Computed values

thermal ALD of iridium on the Ir(111) surface by exposure to dicarbonyl(ethylcyclopentadienyl)iridium(I), CH3CH2I and H2 in that order, doses: 10 Pa for 2 s then 100 Pa for 10 s then 100 Pa for 10 s, with 5 s purges
functional: a mean-field microkinetic model on RPBE//rev-vdW-DF2 (worse than guessing on published processes)
remark: this model missed its lab check; the precursor already loosens a ligand as it lands; the model has no sink for the precursor's carbon, so any that stays limits growth; no growth of Ir, with solid C favoured; that may be false, as this functional puts deposition too far uphill
net Ir growth per cycle (100 °C): 0.00 atoms/nm²